DFT results

With r2SCAN+rVV10, we obtain for bulk monoclinic (P21/c) Hf0.5Zr0.5O2 (ordered alloy, clamped to the polar phase's lattice in its (001) plane, twofold axis a along the polar phase's long axis) (remark: not checked against measurements) an edge a of its 12-atom cell of 5.245 Å, an edge b of its 12-atom cell of 5.035 Å and an edge c of its 12-atom cell of 5.249 Å.